Computed values

transition-state theory on r²SCAN+rVV10 (no better than guessing on published processes) run on bare TiN(100) substrate compared with an amorphous Si3N4 substrate exposing 4.3 NH2 and 4.3 NH sites per nm², initial uptake of (2,4-dimethylpentadienyl)(ethylcyclopentadienyl)ruthenium after the inhibitor acetylacetone (enol) (100 Pa; a full layer wherever it stays), under 10 Pa of precursor (remark: this method missed its lab check on sticking probabilities; first steps on ideal surfaces, not a film's selectivity; one patch of a glass that a learned potential made; the slab has a lower form; this approach missed its lab check on selectivity; uptake on Si3N4 may be too low; uptake on TiN(100) is rough) finished: log₁₀ of the uptake selectivity ratio, TiN(100) over Si3N4, at 250 °C = -36.3, log₁₀ of the uptake selectivity ratio, TiN(100) over Si3N4, at 350 °C = -31.4
r²SCAN run on wurtzite Al0.75Sc0.25N with B on 8.33% of the cation sites, stress-free, one quasi-random Al32Sc12B4N48 cell, uniform polarization reversal through the layered hexagonal structure (remark: not checked against measurements) finished: transition-state energy for polarization switching, relative to the initial polar state = 174.3 meV per formula unit, E_reversed − E_initial (dopants fixed in place) = 12.4 meV per formula unit
r²SCAN run on low-density amorphous structure of InGaZnO4 at 5.24 grams per cubic centimetre, In atom (with a share of the trapped electrons; neighbours O at 2.10, 2.25, 2.26 and 2.30 Å; nearest metal In at 2.74 Å; 1.98 Å from the defect) at an O vacancy holding one H (charge -1; as H on metal; the missing O was bonded to 2 In and 1 Ga; nearest metals In at 1.6 Å, In at 2.0 Å, In at 2.9 Å, In at 3.5 Å and Ga at 3.5 Å) (remark: such values missed their lab check, which had only other elements; a learned potential made the glass; metals trap two of the electrons, and in HSE06 such forms are almost never as stable as charge +1) finished: indium-115 quadrupolar coupling C_Q = -376 MHz, ηQ = 0.34
r²SCAN+rVV10 run on initially bare α-quartz SiO2(0001), closed by siloxane bridges, after adsorbing 2.8 HCl per nm², 1.44 nm² cell (remark: a rebuilt layer, which a real surface needn't reach; from a provisional projection) finished: H-O ICOHP (avg.), added H attached to 1 O = -9.54 eV, average covalent bond order ICOBI between H and O for newly added H bonded to 1 O = 0.74
RPBE//rev-vdW-DF2 run on Si3H8 on CsCl-type RuSi(110) terminated by both Ru and Si (remark: the same calculation in rev-vdW-DF2 missed its lab check on binding energies; an adsorbate has partly split) finished: ΔG_ads (harmonic approximation, 200 °C, 10 Pa) = -0.84 eV, ΔG_ads (harmonic approximation, 300 °C, 10 Pa) = -0.52 eV, ΔG_ads (harmonic approximation, 400 °C, 10 Pa) = -0.22 eV
RPBE//rev-vdW-DF2 run on CH3C(CH2)O(a) → CH3C(CH)O(a) + H(a) on TiN(100)-N/Ti finished: activation energy from the adsorbed reactant = 1.27 eV
ωB97M-V//ωB97X-D3(BJ) run on the gas-phase dissociative electron attachment e⁻ + GaH2(NEt2) → GaH(NEt2) + H⁻ (remark: not checked against measurements) finished: thermochemical threshold Eth(0 K) = 2.71 eV
optB88-vdW//rev-vdW-DF2 run on *CF2 → *CF + *F over Rh(211) (remark: the same calculation in rev-vdW-DF2 missed its lab check) finished: activation energy from the adsorbed reactant = 0.61 eV
r²SCAN + T-matrix and Boltzmann transport run on Si, substitutional Pt, electrically neutral, 1x10^20 defects/cc (remark: this method missed its lab check; rough, as its electronic state depends on the k-points; rough, as an atom is too loosely held to be harmonic) finished: relative lowering of the 300 K lattice thermal conductivity = 83 %, defect-induced thermal resistivity at 300 K = 30 m K/kW
DD-PBE0 on HSE06 geometries run on 4H-SiC in P63mc, Cl on C's site next to interstitial O, 4H polytype, charge 0, spin 1/2, on the quasi-cubic site of C, about Cs symmetry, nucleus: C with 4 Si at 1.85 to 1.89 Å, 1.85 Å from the atom with the most spin, mean of 2 alike finished: isotropic ¹³C hyperfine coupling constant = 58.7 MHz, anisotropic ¹³C HFC A_aniso (A∥ = A_iso + 2A_aniso) = 1.84 MHz, spin density integrated over the atom's Voronoi cell = 0.036 electrons
scalar-relativistic r²SCAN run on isolated Sb⁰–Hf⁰ atom pair, lowest-lying state found, rV(r)/(Z_1Z_2) in atomic units (remark: not checked against measurements; lacks spin-orbit coupling, which matters here) finished: screening function φ(1.8 Å) = 0.000303, screening function φ(2 Å) = 6.68e-05, screening function φ(2.2 Å) = -6.02e-05, screening function φ(2.4 Å) = -0.000116
rev-vdW-DF2 run on NH2/H-terminated AlN(10-10) (one NH2 on each surface Al, one H on each surface N), band of the N-H stretch of weakly hydrogen-bonded NH bonded to three Al (2 modes per cell) at the reacting site before the step N-H* + SiMe3(NMe2) → N-SiMe3* + HNMe2, lateral cell size 0.9 nm² finished: harmonic vibrational frequency (intensity-weighted average) = 3175 cm^-1
HSE06 (relaxed in HSE06) run on substitutional N at the O site in amorphous In2O3, O site originally coordinated by four In atoms at 2.15, 2.17, 2.20 and 2.33 Å (remark: a learned potential made the glass; not checked against measurements, and a related check on crystals missed; one site in one model) finished: (+/0) level's depth below the conduction band minimum = 0.64 eV, (0/−) level's depth below the conduction band minimum = 0.55 eV, (+/−) level relative to the valence band maximum = 1.45 eV, (+/0) level relative to the valence band maximum = 1.40 eV, (0/−) level relative to the valence band maximum = 1.49 eV
HSE06 + transition-state theory with r²SCAN prefactors run on oxygen vacancy in amorphous In–Ga–Zn–O (In:Ga:Zn = 2:3:1), 174-atom model no. 8 (remark: a learned potential made the glass; not checked against measurements; corrected for the glass's own relaxation) finished: log10 D (cm²/s) at 100 °C, q = +2 = -16.6, log10 D (cm²/s) at 200 °C, q = +2 = -13.5, log10 D (cm²/s) at 300 °C, q = +2 = -11.5, log10 D (cm²/s) at 400 °C, q = +2 = -10.2
transition-state theory on HSE06-D3(BJ)//r²SCAN+rVV10 run on amorphous Al2O3 surface with an OH density of 7.2 nm⁻², reaction [C6H6N]* + Mo(NtBu)2(NMe2)2 → NMe2* + [C6H6N]Mo(NtBu)2(NMe2) (Mo(NtBu)2(NMe2)2 = bis(tert-butylimido)bis(dimethylamido)molybdenum) at a full inhibitor layer of aniline (bound by aniline + OH* → C6H6N* + H2O; 4.5 per nm²), supercell area 1.11 nm², p_gas = 10 Pa (remark: not checked against measurements; a higher saddle may lie on the way; a surface atom is drawn up, over an unknown barrier; an inhibitor lifts off the surface, over an unknown barrier; crowded by its periodic images; from a constrained structure, not a true saddle; includes a rearrangement of the surface; one patch of a glass that a learned potential made; the slab has a lower form; the top may be a constrained point on the way into the layer; with estimated vibrations) finished: lg(r_net / s⁻¹) per site, competing pathways excluded, T = 150 °C = -40.3, lg(r_net / s⁻¹) per site, competing pathways excluded, T = 250 °C = -32.1, lg(r_net / s⁻¹) per site, competing pathways excluded, T = 350 °C = -27.0
RPBE//rev-vdW-DF2 run on surface decomposition of CH3CH2CH* to CH3CH2C* + H* on the Si termination of tetragonal-phase MoSi2(112) (remark: not checked against measurements) finished: reaction energy relative to isolated adsorbed species, without coadsorbate interactions = -0.27 eV
HSE06 on r²SCAN geometries run on amorphous 2:1:2 indium-gallium-zinc oxide, O atom (bonded to 2 In and 2 Zn; 3.27 Å from the defect) at an O vacancy holding two H (charge +2; as one H on metal and a hydroxyl; the missing O was bonded to 1 In, 1 Ga and 2 Zn; nearest metals Zn at 1.8 Å, Zn at 2.0 Å, Ga at 2.2 Å, In at 2.9 Å and Zn at 3.3 Å) (remark: such values missed their lab check; a learned potential made the glass) finished: electric quadrupole coupling constant C_Q of the O-17 nucleus = -3.00 MHz
r²SCAN+rVV10//rev-vdW-DF2 run on HI adsorbed on the Al-terminated Al3Ti(110) surface (remark: the same calculation in rev-vdW-DF2 missed its lab check on binding energies; some starts fell apart, so it may be short-lived) finished: ΔG_ads (harmonic approximation, 200 °C, 10 Pa) = 0.75 eV, ΔG_ads (harmonic approximation, 300 °C, 10 Pa) = 0.96 eV, ΔG_ads (harmonic approximation, 400 °C, 10 Pa) = 1.16 eV
r²SCAN+rVV10 run on yttrium-doped monoclinic ZrO2, S.G. P21/c, 6.25% cation-site doping, O-site vacancies 1.56% compensating and 1.56% uncompensated, fully relaxed, single Zr30Y2O62 SQS (remark: not checked against measurements) finished: total energy difference with respect to the polar Pca2_1 polymorph = -19.7 meV per formula unit
rev-vdW-DF2 run on CCHCHCHC* → CHCHC* + CHC* on Ru(0001) (remark: not checked against measurements) finished: reaction energy relative to isolated adsorbed species, without coadsorbate interactions = 0.61 eV
r²SCAN on r²SCAN+rVV10 geometries run on adsorbate-free Cu(111), reacted AsCl3 (split into As (on Cu) and 3 × Cl (on Cu)), surface coverage 1.14 nm⁻² (remark: other products may be lower) finished: work function after adsorption = 5.29 eV
r²SCAN ΔSCF on r²SCAN+rVV10 geometries run on adsorbate-free (111) surface of CoSi2 with Si/Co/Si as its top three atomic layers, surface Co atom (bonded to 7 Si, and to C of the adsorbate; 0.3 Å below the adsorbate-free surface's top heavy atom) beside reacted COS (split into CO (on Co) and S (on Co and Si)), surface coverage 0.91 nm⁻² (remark: its lab check passed, but had no case like this; its calibration, in a metal, may not carry over; other products may be lower) finished: Fermi-referenced Co 2p3/2 XPS binding energy calibrated to a single measured peak = 779.11 eV
rev-vdW-DF2 on r²SCAN+rVV10 geometries run on non-crystalline ZrSiO4, reaction Si-O + H2O → Si-OH + H-O of one molecule with one Si-O bond, for cleavage of an individual 1.64 Å Si–O bond chosen for a low-lying transition state, target Si bearing 4 O, departing O shared by 1 Si and 2 Zr at 100° and 137° to that bond (remark: barely checked against measurements; a learned potential made the glass; other bonds change too; probably about 0.2 eV too low, to judge by coupled cluster on molecules; the search is unsure in glasses with a metal; the highest of 2 saddles; includes the molecule's move from another atom, where it may react more easily; the attacked bond doesn't fully break) finished: activation barrier ΔE‡ referenced to the molecule's most stable precursor state at the bond = 1.12 eV
PBEsol ΔSCF on r²SCAN+rVV10 geometries run on Ir(111)-(2×2) with 0.25 ML of O in fcc sites, C atom (bonded to O and Mo; one of 4 alike) of intact adsorbed Mo(CO)6, surface coverage 0.98 nm⁻² (remark: not checked against measurements; partly dissociated, with a bond stretched by over 18%; at best metastable, as a reacted form is lower; a bond of the surface opens) finished: C 1s core-level shift (work function of the adsorbate-free surface added) with respect to C bound to O and Mo in gaseous molybdenum hexacarbonyl = -1.57 eV
HSE06 ΔSCF on r²SCAN geometries run on amorphous 5:1:3 indium-gallium-zinc oxide, nearest metal to an H on metal at interstitial H (charge -1) (remark: not checked against measurements; a learned potential made the glass; without the cell's charged background, about 0.2 eV higher per unit of positive charge; some sites include a lasting rearrangement of the glass; most sites probably have a lower form) finished: In 3d ⟨ΔEb⟩ over 9 In sites (zero at the mean In binding energy of the film without defects) = -0.25 eV, minimum In 3d core-level binding-energy shift over 9 In sites (relative to the In mean in the defect-free film) = -0.53 eV, ΔBE(In 3d) relative to the In mean in the defect-free film (max of 9 In sites) = 0.00 eV, Zn 2p ⟨ΔEb⟩ over 7 Zn sites (zero at the mean Zn binding energy of the film without defects) = -0.16 eV, minimum Zn 2p core-level binding-energy shift over 7 Zn sites (relative to the Zn mean in the defect-free film) = -0.34 eV, ΔBE(Zn 2p) relative to the Zn mean in the defect-free film (max of 7 Zn sites) = 0.11 eV
rev-vdW-DF2 run on SiH3SiHSiH3 adsorbed on Si-terminated C54-TiSi2(111) precovered with 8.8 Si per nm², 1.36 nm² cell (remark: this method missed its lab check on clean surfaces) finished: E_f (vs. SiH4(g), H2(g)) = -0.85 eV, adsorption energy difference from the bare surface (positive if weaker) = -0.11 eV
r²SCAN+rVV10 run on tetragonal Hf0.5Zr0.5O2 (P42/nmc) with cation sites 6.25% occupied by Al and O sites 1.56% vacant for compensation and 1.56% vacant uncompensated, fully relaxed, single Hf15Zr15Al2O62 SQS (remark: the cell is held, and may deform if free) finished: Born effective charge Z* of Al (average) = 3.14 e, Born effective charge Z* of Hf (average) = 5.27 e, Born effective charge Z* of Zr (average) = 5.20 e, Born effective charge Z* of O (average) = -2.63 e
harmonic transition-state theory on optB88-vdW//rev-vdW-DF2 run on the reaction BH2Cl* → BH2* + Cl* on W(110) (remark: the same calculation in rev-vdW-DF2 missed its lab check on barriers) finished: log10 k_fwd (s⁻¹) at 200 °C = 11.5, log10 k_fwd (s⁻¹) at 300 °C = 11.8, log10 k_fwd (s⁻¹) at 400 °C = 12.0, log10 of the reverse rate coefficient in s⁻¹ per surface site at 300 °C, for unit coverages of the reacting species = 4.1, base-10 logarithm of the reactive sticking coefficient at 300 °C = 0.0
harmonic transition-state theory on RPBE//rev-vdW-DF2 run on reaction Ni(CH2CHCH2)(CH2CCH2)* → Ni(CH2CHCH2)* + CH2CCH2* on Ni-terminated δ-Ni2Si(100) (axes b < a < c) finished: log10 k_fwd (s⁻¹) at 200 °C = 7.5, log10 k_fwd (s⁻¹) at 300 °C = 8.4, log10 k_fwd (s⁻¹) at 400 °C = 9.0, log10 of the reverse rate coefficient in s⁻¹ per surface site at 300 °C, for unit coverages of the reacting species = 8.1
r²SCAN run on wurtzite GaN in P63mc, interstitial N, charge -1, Cs symmetry, local vibrational mode: the 5th highest of 5, in a phonon gap (remark: its lab check passed, but had no case like this) finished: mode frequency (harmonic) = 385 cm^-1, harmonic vibrational frequency with the defect's ¹⁴N replaced by ¹⁵N = 379 cm^-1
scalar-relativistic r²SCAN run on isolated As⁰–Rb⁰ atom pair, lowest-lying electronic state obtained finished: highest occupied molecular orbital energy at a separation of 0.3 Å = -4.10 eV, highest occupied molecular orbital energy at a separation of 0.35 Å = -4.34 eV, highest occupied molecular orbital energy at a separation of 0.4 Å = -2.31 eV, highest occupied molecular orbital energy at a separation of 0.45 Å = -3.59 eV, highest occupied molecular orbital energy at a separation of 0.5 Å = -4.20 eV, highest occupied molecular orbital energy at a separation of 0.6 Å = -3.80 eV
r²SCAN+rVV10 run on wurtzite AlN alloyed with Zn and Si at 25% and 25% of the cation sites, respectively, fully relaxed, single Al24Zn12Si12N48 SQS finished: mean BEC of N perpendicular to c = -2.55 e, Z*33(N), mean, with axis 3 along c = -2.67 e